Calculated properties

According to r²SCANh, RbZn3GaS5 (No. 15) has a total magnetic moment per atom of 0.00 μB per atom.
According to r2SCAN, La2ThAlC (P4/mmm) has a total magnetic moment per atom of 0.00 μB per atom.
At the PBEsol level, InSn3 (No. 115) shows a total magnetic moment per atom of 0.00 μB per atom.
According to r2SCAN, Ho3Ir (No. 62) (remark: 4f moments left out) has a total magnetic moment per atom of 0.00 μB per atom.
At the r2SCAN level, BaSrRhTaO6 (No. 216) shows a total magnetic moment per atom of 0.00 μB per atom.
At the r²SCAN+rVV10 level, K2SbH (No. 144) shows a total magnetic moment per atom of 0.00 μB per atom.
According to r²SCAN+U, CuTa2O6 (Immm) has a total magnetic moment per atom of 0.00 μB per atom.
According to r2SCAN, Hf4TlC2Bi3 (No. 38) has a total magnetic moment per atom of 0.00 μB per atom.
According to r2SCAN, Li7V8B18F2 (No. 164) has a total magnetic moment per atom of 0.00 μB per atom.
According to r²SCAN+rVV10, Mn3In2Cl8 (No. 186) has a total magnetic moment per atom of 0.00 μB per atom.
According to r²SCAN+rVV10, KMg2InO4 (No. 10) has a total magnetic moment per atom of 0.00 μB per atom.
According to r2SCAN, Mg8Rh4BeB23 (No. 6) has a total magnetic moment per atom of 0.00 μB per atom.
At the r2SCAN level, AgHgVO4 (No. 62) shows a total magnetic moment per atom of 0.00 μB per atom.
According to HSE06, HfBe2C2 (No. 164) has a total magnetic moment per atom of 0.00 μB per atom.
According to r2SCAN, Li12Mg3Hf2Zr7N18 (No. 8) has a total magnetic moment per atom of 0.00 μB per atom.
At the r²SCAN+rVV10 level, RbLaSi2Te2O12 (No. 5) shows a total magnetic moment per atom of 0.00 μB per atom.